Co5Al6 (space group C2/m), Pt substituting for Co (14-fold site), 1 in 15; SevenNet-0 (machine-learned potential); substitution energy -0.7 eV
PdAu₉Ag₂ (space group P4/mmm), platinum-on-gold substitution (site 3 of 4), 1 out of 36; r2SCAN; substitution energy 0.1 eV
Sc4PtAu2Zn (space group R-3m), Ga substituting for Pt, 1 in 4; OFR2 (remark: doubtful: it includes the strain energy of another functional's geometry); substitution energy 1.4 eV
BaMnFeAs₂ (space group I-4m2), copper-on-manganese substitution, 1 out of 5; r2SCAN; substitution energy 0.3 eV
La₃HfSb₅ (space group P6₃/mcm), calcium-on-lanthanum substitution, 1 out of 12; HSE06 (remark: doubtful: it includes the strain energy of another functional's geometry); substitution energy 1.2 eV
In₄P₂AsSb (space group Cm), selenium-on-arsenic substitution (site 2 of 2), 1 out of 6; HSE06 (remark: doubtful: it includes the strain energy of another functional's geometry); substitution energy 0.2 eV
Mg2ScBiO6 (space group R3), Sn substituting for Bi, 1 in 4; r2SCAN; substitution energy -0.6 eV
BaAg2BiP (space group P4/nmm), Mg substituting for Ag (4-fold site), 1 in 16; r²SCAN+SOC (remark: doubtful); substitution energy -1.2 eV
Mg₂Ir₅GaB₂ (space group P4/mbm), indium-on-gallium substitution, 1 out of 4; r²SCAN+rVV10; substitution energy 1.4 eV
TaAs (space group I4₁md), tungsten-on-arsenic substitution, 1 out of 18; optB88-vdW (remark: doubtful: it includes the strain energy of another functional's geometry); substitution energy 4.0 eV
Sc₃In₇ (space group P-1), hafnium-on-scandium substitution (next to 10 In and 2 Sc), 1 out of 9; PBEsol; substitution energy 0.7 eV
Mo₂S₃Te (space group Pmm2), bismuth-on-molybdenum substitution (site 4 of 4), 1 out of 8; rVV10; substitution energy 4.6 eV
GeSi₁₃ (space group Cm), arsenic-on-silicon substitution (site 7 of 7), 1 out of 65; OFR2 (remark: doubtful: it includes the strain energy of another functional's geometry); substitution energy 0.5 eV
Cu₂ZnGeTe₄ (space group I-42m), iridium-on-copper substitution, 1 out of 8; r2SCAN; substitution energy 1.7 eV
SrNiAl2 (space group Cmcm), Tl substituting for Al, 1 in 16; MACE-MPA-0 (machine-learned potential); substitution energy 0.7 eV
PtS (space group P4₂/m), hafnium-on-platinum substitution (site 1 of 3), 1 out of 16; PBEsol; substitution energy -1.5 eV
Y₈Sb₃Te₄S (space group R-3m), tin-on-antimony substitution, 1 out of 6; MACE-MPA-0 (machine-learned potential); substitution energy 0.7 eV
Mn5Si3-type Y₅Si₃, sodium-on-yttrium substitution (15-fold site), 1 out of 20; PET-OMAD-S (machine-learned potential); substitution energy 1.7 eV
SiBi4Te7 (space group P-3m1), Sn substituting for Bi (site 1 of 2), 1 in 16; optB86b-vdW (remark: doubtful: it includes the strain energy of another functional's geometry); substitution energy 0.0 eV
SrMgIn2Al (space group I-4m2), Sn substituting for Mg, 1 in 5; TM (remark: doubtful: it includes the strain energy of another functional's geometry); substitution energy 0.2 eV
RbTlCdSe₂ (space group C2/m), phosphorus-on-selenium substitution (3-fold site), 1 out of 12; PET-OMat-S (machine-learned potential); substitution energy 2.2 eV
Hf₈C₄N₃ (space group C2/m), titanium-on-hafnium substitution (next to 4 C and 1 N), 1 out of 16; SevenNet-l3i5 (machine-learned potential); substitution energy 0.1 eV
WMoS2Te2, Cl substituting for S (next to 1 Mo and 2 W) in a sheet, 1 in 12; HSE06 (remark: doubtful: it includes the strain energy of another functional's geometry); substitution energy 1.4 eV
Ba2PtCu (space group R3m), Rb substituting for Ba (site 1 of 2), 1 in 14; r²SCAN+SOC (remark: doubtful: it includes the strain energy of another functional's geometry); substitution energy 1.0 eV
TaRhNiZn (space group I-4m2), niobium-on-tantalum substitution, 1 out of 8; PBEsol; substitution energy 0.1 eV
MgAl2Se4 (space group I-42m), As substituting for Se, 1 in 20; PBEsol; substitution energy 2.0 eV
Sc6PdSi2 (space group P31m), As substituting for Si, 1 in 6; PET-OMat-S (machine-learned potential) (remark: doubtful: the cells may differ in a second way, such as a distortion that only some of them made, so their differences needn't come from the stated change); substitution energy -1.1 eV
Pd₂SeS₃ (space group P2₁), arsenic-on-selenium substitution, 1 out of 4; MS0 (remark: doubtful: it includes the strain energy of another functional's geometry); substitution energy 0.6 eV
Sr3HfV2O9 (space group P-3m1), Fe substituting for V, 1 in 4; PBEsol; substitution energy 3.7 eV
cubic CsYbBr3 (space group Pm-3m), I substituting for Br, 1 in 24; rVV10 (remark: doubtful: it includes the strain energy of another functional's geometry); substitution energy 0.7 eV
RbAuC₂ (space group P4/mmm), barium-on-rubidium substitution, 1 out of 8; r²SCAN+SOC; substitution energy -1.0 eV
Cu₄Zn₃ (space group R-3), cadmium-on-zinc substitution, 1 out of 12; PBEsol; substitution energy 0.5 eV